DFT results

Crystal & Case & Method & Remark & Result \\
\hline
a Si vacancy near the interface of SiO2 on 4H-SiC(11-20) & 0.7 Å into the 4H-SiC from interface 1, at a site bonded to 3 C + 1 O & HISS & one site in one model; a metastable level in HSE06; the defect moves or rebonds away from this site; includes a wider rearrangement of the stack; its rebonding leaves an atom further out short of a bond; the same calculation in HSE06 missed its lab check & transition level above valence band of 4H-SiC (0/-1) 3.07 eV; transition level above valence band of 4H-SiC (-1/-2) 3.59 eV \\
interstitial C defect in the near-interface region of an Al$_{2}$O$_{3}$/4H-SiC(0001) stack & 2.8 Å into the amorphous Al2O3 from interface 1, the Si face, (0001), of 4H-SiC against Al2O3, bonded to 1 Al + 2 O at charge +2, bonded to 2 Al + 1 H + 1 O at charge -2 & HISS & one site in one model; a metastable level in HSE06; its depth differs with its charge; the same calculation in HSE06 missed its lab check & transition level above valence band of 4H-SiC (+2/+1) 1.35 eV \\